Computed values

Crystal & System & Theory & Remark & Trap energy E$_{T}$ − E$_{V}$ for the +1/0 transition, with respect to the In$_{0.5}$Ga$_{0.5}$As valence band [eV] \\
\hline
As DB [one Al, one Ga, one In back-bonded] near the Al$_{2}$O$_{3}$/As-terminated In$_{0.5}$Ga$_{0.5}$As(001) interface & in the In$_{0.5}$Ga$_{0.5}$As layer, 0.8 Å from its lower arsenic-terminated (001) boundary with Al$_{2}$O$_{3}$ (interface 2) & HISS & one site in one model; a metastable level in HSE06; the defect moves or rebonds away from this site; the carrier is trapped on other atoms nearby; the same calculation in HSE06 failed its lab check on Si and SiC & 0.71 \\